| crystal | space group | case | method | surface energy [J m⁻²] |
|---|---|---|---|---|
| Sc₆AlB₈O₃ | P3̄m1 | (011̄2)-oriented surface | r²SCAN | 2.26 |